Compound & Space group & System & Functional & Remark & Result \\
\hline
CGe$_{3}$Si$_{2}$ & No. 8 & shear strain of +1.5% between the [001] and [010] directions & PBEsol & - & mean NN distance 2.119 angstrom; shortest C–neighbor distance in the first coordination shell 1.886 angstrom; distance from carbon to the furthest atom in its first coordination sphere 2.115 angstrom \\
MoN$_{2}$Ru & No. 36 & ε$_{biax}$ = +2% in the (001) plane, all other strains zero & PBE & - & mean NN distance 2.058 angstrom; shortest Mo–neighbor distance in the first coordination shell 2.052 angstrom; distance from molybdenum to the furthest atom in its first coordination sphere 2.351 angstrom \\
Hg2SSe & R3m & on the lattice of Cd2SSe & PBE & - & mean NN distance 2.597 angstrom; mean bond length between the Hg site and its 4 nearest neighbours 2.628 angstrom \\
ordered AlTe₀.₅Se₀.₂₅S₀.₂₅ & P3m1, no. 156 & in the Ga₄Te₂SeS lattice & PBE+D3(BJ) & - & mean NN distance 2.522 angstrom; mean bond length between the Al site and its 4 nearest neighbours 2.545 angstrom \\
InAl2P3 & P3m1 & on the lattice of InAl2As3 & PBE & - & mean NN distance 2.498 angstrom; mean bond length between the P site and its 4 nearest neighbours 2.547 angstrom \\
Zn2PBr & R3m & +2% biaxial strain in the (0001) plane, other dimensions held & PBE+D3(BJ) & - & mean NN distance 2.382 angstrom; shortest Br–neighbor distance in the first coordination shell 2.666 angstrom; distance from bromine to the furthest atom in its first coordination sphere 2.666 angstrom \\
NbP & No. 109 & ε$_{biax}$ = +1.6% in the (001) plane, all other strains zero & PBEsol & - & mean NN distance 2.541 angstrom; shortest P–neighbor distance in the first coordination shell 2.541 angstrom; distance from phosphorus to the furthest atom in its first coordination sphere 2.556 angstrom \\
SiTaTi & No. 62 & at the lattice parameters of HfTaSi & PBEsol & - & mean NN distance 2.634 angstrom; mean bond length between the Ti site and its 9 nearest neighbours 2.903 angstrom \\
S$_{8}$Sn$_{3}$Zr & - & atomically thin sheet, biaxial strain ε$_{∥}$ = +1.2% & r²SCAN & - & mean NN distance 2.578 angstrom; separation of the outermost nuclei along the surface normal 2.937 angstrom; shortest Zr–neighbor distance in the first coordination shell 2.576 angstrom; distance from zirconium to the furthest atom in its first coordination sphere 2.630 angstrom \\
Sb$_{2}$Se$_{3}$ & - & atomically thin sheet & PBE & - & mean NN distance 2.856 angstrom; separation of the outermost nuclei along the surface normal 6.905 angstrom; unit-cell edge length a 4.063 angstrom; average Se-site bond length (first coordination sphere) 2.915 angstrom \\
CuF$_{6}$Pb & No. 2 & shear strain of +0.75% between the [001] and [100] directions & PBEsol & - & mean NN distance 1.973 angstrom; shortest F–neighbor distance in the first coordination shell 1.929 angstrom; distance from fluorine to the furthest atom in its first coordination sphere 2.125 angstrom \\
HScO2 & Pnma & on the lattice of HFeO2 & PBE & - & mean NN distance 1.391 angstrom; mean bond length between the Sc site and its 6 nearest neighbours 2.069 angstrom \\
Al$_{2}$CsGe$_{2}$La & No. 25 & ε$_{biax}$ = +2.4% in the (001) plane, all other strains zero & PBE & - & mean NN distance 2.852 angstrom; shortest Al–neighbor distance in the first coordination shell 2.454 angstrom; distance from aluminum to the furthest atom in its first coordination sphere 2.780 angstrom \\
InSb4AlN6 & P3m1 & on the lattice of InGa4AlN6 & PBEsol & - & mean NN distance 1.942 angstrom; mean bond length between the Sb site and its 4 nearest neighbours 2.157 angstrom \\
ordered Mg$_{0.2}$Cd$_{0.8}$O & No. 186 & shear strain of +2.4% between the [11$\bar{2}$0] and [0001] directions & PBEsol & - & mean NN distance 2.123 angstrom; shortest O–neighbor distance in the first coordination shell 1.957 angstrom; distance from oxygen to the furthest atom in its first coordination sphere 2.207 angstrom \\
ordered CdS$_{0.5}$Se$_{0.5}$ & No. 8 & ε$_{biax}$ = +1% in the (100) plane, all other strains zero & PBE & - & mean NN distance 2.610 angstrom; shortest Se–neighbor distance in the first coordination shell 2.664 angstrom; distance from selenium to the furthest atom in its first coordination sphere 2.695 angstrom \\
CuS$_{2}$Sb & No. 31 & at the lattice parameters of CuSbSe$_{2}$ & PBE+D3(BJ) & - & mean NN distance 2.389 angstrom; average S-site bond length (first coordination sphere) 2.559 angstrom \\
NbWHf2O8 & Cm & on the lattice of NbWTi2O8 & r²SCAN & - & mean NN distance 1.958 angstrom; mean bond length between the Hf site and its 6 nearest neighbours 2.001 angstrom \\
AlBr$_{3}$ & - & atomically thin sheet & PBEsol & - & mean NN distance 2.498 angstrom; separation of the outermost nuclei along the surface normal 2.878 angstrom; unit-cell edge length a 6.330 angstrom; mean bond length between the Al site and its 6 nearest neighbours 2.498 angstrom \\
AgAu$_{2}$Sn & No. 187 & - & PBEsol & doubtful & mean NN distance 2.767 angstrom; c-axis lattice parameter 5.553 angstrom \\
PbSeSnTe & No. 123 & uniaxially strained by +3% along [100], zero transverse strain & PBE & - & mean NN distance 3.157 angstrom; shortest Pb–neighbor distance in the first coordination shell 3.157 angstrom; distance from lead to the furthest atom in its first coordination sphere 3.210 angstrom \\
LaLuO$_{8}$Ta$_{2}$ & No. 3 & at the lattice parameters of YLuTa$_{2}$O$_{8}$ & PBE & - & mean NN distance 1.983 angstrom; mean bond length between the La site and its 8 nearest neighbours 2.443 angstrom \\
AlNbO$_{6}$Pb$_{2}$ & No. 123 & at the lattice parameters of Pb$_{2}$FeNbO$_{6}$ & PBE & - & mean NN distance 2.138 angstrom; mean bond length between the Al site and its 6 nearest neighbours 2.015 angstrom \\
BaMoO$_{3}$ & No. 221 & at the lattice parameters of BaPbO$_{3}$ & PBEsol & - & mean NN distance 2.325 angstrom; mean bond length between the Mo site and its 6 nearest neighbours 2.147 angstrom \\
ordered W$_{0.5}$Mo$_{0.5}$Ni & No. 25 & ε$_{biax}$ = +1.6% in the (100) plane, all other strains zero & PBEsol & - & mean NN distance 2.612 angstrom; shortest W–neighbor distance in the first coordination shell 2.618 angstrom; distance from tungsten to the furthest atom in its first coordination sphere 2.750 angstrom \\
tetradymite-type Sb$_{2}$SeTe$_{2}$ & - & ε$_{biax}$ = +3% in the (0001) plane, all other strains zero & PBE+D3(BJ) & - & mean NN distance 3.024 angstrom; shortest Sb–neighbor distance in the first coordination shell 3.021 angstrom; distance from antimony to the furthest atom in its first coordination sphere 3.037 angstrom \\
As$_{4}$Ba$_{2}$Fe$_{2}$OTi$_{2}$ & No. 139 & ε$_{biax}$ = +3.6% in the (001) plane, all other strains zero & PBE & doubtful & mean NN distance 2.565 angstrom; shortest O–neighbor distance in the first coordination shell 2.090 angstrom; distance from oxygen to the furthest atom in its first coordination sphere 2.090 angstrom \\
grattarolaite (Fe$_{3}$O$_{7}$P) & - & ε$_{biax}$ = -2.25% in the (0001) plane, all other strains zero & PBEsol & not the ground state & mean NN distance 1.722 angstrom; shortest P–neighbor distance in the first coordination shell 1.529 angstrom; distance from phosphorus to the furthest atom in its first coordination sphere 1.566 angstrom \\
HfMgO$_{7}$Si$_{2}$ & No. 5 & ε$_{biax}$ = +2.4% in the (010) plane, all other strains zero & PBE & - & mean NN distance 1.734 angstrom; shortest Hf–neighbor distance in the first coordination shell 2.056 angstrom; distance from hafnium to the furthest atom in its first coordination sphere 2.179 angstrom \\
Pt2Ir2SiGe3 & Pm & on the lattice of Pt2Ni2SiGe3 & r²SCAN & - & mean NN distance 2.410 angstrom; mean bond length between the Ir site and its 10 nearest neighbours 2.620 angstrom \\
Co$_{6}$TaTi & No. 123 & shear strain of +2.25% between the [110] and [001] directions & LDA & - & mean NN distance 2.459 angstrom; shortest Ta–neighbor distance in the first coordination shell 2.495 angstrom; distance from tantalum to the furthest atom in its first coordination sphere 2.535 angstrom \\
GeSe & - & atomically thin sheet, biaxial strain ε$_{∥}$ = +0.75% & PBEsol & - & mean NN distance 2.502 angstrom; separation of the outermost nuclei along the surface normal 2.624 angstrom; shortest Se–neighbor distance in the first coordination shell 2.502 angstrom; distance from selenium to the furthest atom in its first coordination sphere 2.669 angstrom \\